With r²SCAN with a full core hole, we obtain for an O atom (neighbours In at 2.05 Å (which has 5 O), In at 2.09 Å (5 O), In at 2.17 Å (5 O); 2.78 Å from the defect) at an O vacancy (charge +2; the missing O was bonded to 4 In; nearest metals In at 2.1 Å, In at 2.2 Å, In at 2.9 Å, In at 3.0 Å and In at 3.9 Å) in am-In2O3 (remark: such values missed their lab check; a learned potential made the glass) a shift in the O K-edge absorption threshold with respect to the same atom without the defect of -0.09 eV and an O K-edge XAS centroid shift vs. the same atom in the defect-free structure of 0.09 eV.
Calculations on an O atom (of a hydroxyl; neighbours In at 2.23 Å (which has 5 O), In at 2.28 Å (6 O), In at 2.52 Å (6 O); H at 0.974 Å; 0.97 Å from the defect) at interstitial H (charge +1; as a hydroxyl; nearest metals In at 2.4 Å, In at 2.6 Å, Ga at 2.9 Å, In at 3.0 Å and Ga at 3.1 Å) in am-InGaZnO4 with LAK with a full core hole on r²SCAN geometries (remark: such values missed their lab check; a learned potential made the glass) yield a shift in the O K-edge absorption threshold with respect to the same atom without the defect of 1.94 eV and an O K-edge XAS centroid shift vs. the same atom in the defect-free structure of 0.69 eV.
Calculations on an O atom (of a hydroxyl; neighbours Zn at 1.97 Å (which has 4 O), In at 2.11 Å (6 O); H at 0.984 Å; 0.98 Å from the defect) at interstitial H (charge +1; as a hydroxyl; nearest metals Zn at 2.5 Å, In at 2.7 Å, Zn at 2.8 Å, Ga at 3.0 Å and Zn at 3.0 Å) in amorphous In-Ga-Zn oxide (In:Ga:Zn = 1:3:2) with r²SCAN with a full core hole (remark: such values missed their lab check; a learned potential made the glass) yield a shift in the O K-edge absorption threshold with respect to the same atom without the defect of 2.25 eV and an O K-edge XAS centroid shift vs. the same atom in the defect-free structure of 0.87 eV.
With r²SCAN with a full core hole, we obtain for an O atom (neighbours Ga at 1.79 Å (which has 4 O), Zn at 1.93 Å (4 O), Zn at 1.94 Å (4 O); 3.59 Å from the defect) at an O vacancy (charge +2; the missing O was bonded to 1 In, 1 Ga and 2 Zn; nearest metals Ga at 2.0 Å, Zn at 2.1 Å, Zn at 2.6 Å, In at 2.7 Å and Zn at 3.2 Å) in amorphous indium gallium zinc oxide with an atomic ratio of In:Ga:Zn = 1:1:4 (remark: such values missed their lab check; a learned potential made the glass; includes a lasting rearrangement of the glass) a shift in the O K-edge absorption threshold with respect to the same atom without the defect of -0.98 eV and an O K-edge XAS centroid shift vs. the same atom in the defect-free structure of 0.20 eV.
With r²SCAN with half a core hole, we obtain for an O atom (of a hydroxyl; neighbours Zn at 1.94 Å (which has 4 O), Zn at 2.22 Å (5 O), In at 2.26 Å (6 O); H at 0.991 Å; 0.99 Å from the defect) at interstitial H (charge +1; as a hydroxyl; nearest metals Zn at 2.2 Å, Zn at 2.3 Å, Zn at 2.4 Å, In at 2.8 Å and In at 2.9 Å) in amorphous indium gallium zinc oxide with an atomic ratio of In:Ga:Zn = 5:1:6 (remark: such values missed their lab check; a learned potential made the glass) a shift in the O K-edge absorption threshold with respect to the same atom without the defect of 1.87 eV and an O K-edge XAS centroid shift vs. the same atom in the defect-free structure of 1.22 eV.
Calculations on an O atom (of a hydroxyl; neighbours Zn at 1.97 Å (which has 4 O), In at 2.13 Å (6 O); H at 0.986 Å; 0.99 Å from the defect) at interstitial H (charge +1; as a hydroxyl; nearest metals Zn at 2.6 Å, In at 2.6 Å, In at 2.8 Å, Zn at 2.8 Å and Ga at 3.0 Å) in amorphous In-Ga-Zn oxide (In:Ga:Zn = 1:1:2) with r²SCAN with a full core hole (remark: such values missed their lab check; a learned potential made the glass) yield a shift in the O K-edge absorption threshold with respect to the same atom without the defect of 1.53 eV and an O K-edge XAS centroid shift vs. the same atom in the defect-free structure of 1.24 eV.
With r²SCAN with a full core hole, we obtain for an O atom (neighbours In at 2.08 Å (which has 4 O), In at 2.09 Å (5 O), In at 2.21 Å (6 O); 2.28 Å from the defect) at an O vacancy (charge +2; the missing O was bonded to 4 In; nearest metals In at 2.3 Å, In at 2.3 Å, In at 2.6 Å, In at 2.6 Å and In at 3.3 Å) in amorphous In-Ga-Zn oxide (In:Ga:Zn = 4:2:3) (remark: such values missed their lab check; a learned potential made the glass) a shift in the O K-edge absorption threshold with respect to the same atom without the defect of 0.07 eV and an O K-edge XAS centroid shift vs. the same atom in the defect-free structure of -0.04 eV.
Calculations on an O atom (neighbours Ga at 1.95 Å (which has 3 O), In at 2.23 Å (6 O), In at 2.23 Å (6 O), In at 2.37 Å (6 O); 2.6 Å from the defect) at an O vacancy (charge 0; the missing O was bonded to 1 In and 2 Ga; nearest metals Ga at 1.7 Å, Ga at 1.7 Å, In at 2.5 Å, In at 2.9 Å and Ga at 3.2 Å) in amorphous indium gallium oxide with an atomic In:Ga ratio of 1:1 with r²SCAN with a full core hole (remark: such values missed their lab check; a learned potential made the glass) yield a shift in the O K-edge absorption threshold with respect to the same atom without the defect of -0.04 eV and an O K-edge XAS centroid shift vs. the same atom in the defect-free structure of -0.41 eV.
With LAK with a full core hole on r²SCAN geometries, we obtain for an O atom (of a hydroxyl; neighbours Ga at 1.92 Å (which has 4 O), Ga at 1.99 Å (5 O); H at 0.981 Å; 0.98 Å from the defect) at interstitial H (charge +1; as a hydroxyl; nearest metals Ga at 2.4 Å, Ga at 2.4 Å, Ga at 2.7 Å, Ga at 2.8 Å and Ga at 3.2 Å) in amorphous indium gallium zinc oxide with an atomic ratio of In:Ga:Zn = 1:2:1 (remark: such values missed their lab check; a learned potential made the glass; includes a lasting rearrangement of the glass) a shift in the O K-edge absorption threshold with respect to the same atom without the defect of 0.92 eV and an O K-edge XAS centroid shift vs. the same atom in the defect-free structure of 0.79 eV.
Calculations on an O atom (neighbours Ga at 1.91 Å (which has 4 O), In at 2.16 Å (5 O), In at 2.18 Å (6 O), In at 2.33 Å (6 O); 2.5 Å from the defect) at an O vacancy (charge 0; the missing O was bonded to 3 In and 1 Ga; nearest metals In at 2.1 Å, In at 2.1 Å, Ga at 2.2 Å, In at 2.4 Å and In at 2.6 Å) in amorphous indium gallium zinc oxide with an atomic ratio of In:Ga:Zn = 3:1:1 with r²SCAN with half a core hole (remark: such values missed their lab check; a learned potential made the glass; it may ionize in a larger cell) yield a shift in the O K-edge absorption threshold with respect to the same atom without the defect of -0.82 eV and an O K-edge XAS centroid shift vs. the same atom in the defect-free structure of -0.22 eV.
With r²SCAN with half a core hole, we obtain for an O atom (of a hydroxyl; neighbours Ga at 1.87 Å (which has 4 O), Ga at 1.94 Å (6 O); H at 1.007 Å; 1.01 Å from the defect) at interstitial H (charge +1; as a hydroxyl; nearest metals Ga at 2.3 Å, In at 2.4 Å, Ga at 2.5 Å, Ga at 2.8 Å and In at 3.0 Å) in amorphous indium gallium zinc oxide with an atomic ratio of In:Ga:Zn = 2:1:1 (remark: such values missed their lab check; a learned potential made the glass) a shift in the O K-edge absorption threshold with respect to the same atom without the defect of 1.83 eV and an O K-edge XAS centroid shift vs. the same atom in the defect-free structure of 1.43 eV.
Calculations on an O atom (neighbours Ga at 1.83 Å (which has 4 O), Ga at 1.86 Å (3 O), Zn at 1.93 Å (4 O); 2.71 Å from the defect) at an O vacancy (charge 0; the missing O was bonded to 3 In and 1 Ga; nearest metals Ga at 1.8 Å, In at 2.0 Å, In at 2.4 Å, In at 2.5 Å and Ga at 3.5 Å) in amorphous In-Ga-Zn oxide (In:Ga:Zn = 2:1:2) with r²SCAN with half a core hole (remark: such values missed their lab check; a learned potential made the glass) yield a shift in the O K-edge absorption threshold with respect to the same atom without the defect of -0.66 eV and an O K-edge XAS centroid shift vs. the same atom in the defect-free structure of -0.20 eV.
With LAK with a full core hole on r²SCAN geometries, we obtain for an O atom (neighbours Zn at 1.97 Å (which has 4 O), In at 2.13 Å (5 O), In at 2.22 Å (4 O), In at 2.35 Å (6 O); 2.66 Å from the defect) at an O vacancy (charge 0; the missing O was bonded to 3 In and 1 Ga; nearest metals In at 2.0 Å, In at 2.1 Å, In at 2.3 Å, Ga at 2.6 Å and In at 3.5 Å) in amorphous indium gallium zinc oxide with an atomic ratio of In:Ga:Zn = 5:1:3 (remark: such values missed their lab check; a learned potential made the glass; it may ionize in a larger cell) a shift in the O K-edge absorption threshold with respect to the same atom without the defect of -0.55 eV and an O K-edge XAS centroid shift vs. the same atom in the defect-free structure of -0.34 eV.
Calculations on an O atom (neighbours Zn at 1.94 Å (which has 4 O), Ga at 1.99 Å (5 O), In at 2.19 Å (6 O), In at 2.37 Å (6 O); 1.52 Å from the defect) at an O vacancy (charge +2; the missing O was bonded to 3 In and 1 Zn; nearest metals Zn at 2.1 Å, In at 2.2 Å, In at 2.3 Å, In at 2.3 Å and Ga at 3.4 Å) in amorphous indium gallium zinc oxide with an atomic ratio of In:Ga:Zn = 10:1:1 with LAK with a full core hole on r²SCAN geometries (remark: such values missed their lab check; a learned potential made the glass) yield a shift in the O K-edge absorption threshold with respect to the same atom without the defect of 0.26 eV and an O K-edge XAS centroid shift vs. the same atom in the defect-free structure of -0.35 eV.
With r²SCAN with half a core hole, we obtain for an O atom (of a hydroxyl; neighbours In at 2.21 Å (which has 6 O), In at 2.25 Å (6 O), In at 2.41 Å (7 O); H at 0.973 Å; 0.97 Å from the defect) at interstitial H (charge +1; as a hydroxyl; nearest metals In at 2.7 Å, In at 2.8 Å, In at 2.8 Å, Ga at 3.0 Å and In at 3.2 Å) in amorphous In-Ga oxide (In:Ga = 3:1) (remark: such values missed their lab check; a learned potential made the glass; includes a lasting rearrangement of the glass) a shift in the O K-edge absorption threshold with respect to the same atom without the defect of 2.10 eV and an O K-edge XAS centroid shift vs. the same atom in the defect-free structure of 1.31 eV.